First-principles data

- In₂PSb (No. 11), (0 1 0) surface, film thickness 11.0 Å: r²SCAN+D3(BJ) workfunction 4.27 eV
- AgCuTl₂Cl₆ (No. 139), Tl_Cl× (site 2 of 2), relative to the pure elements, supercell of 30 atoms: PBEsol (remark: doubtful: the cell's symmetry or starting geometry may have kept it from a lower structure) formation enthalpy 0.22 eV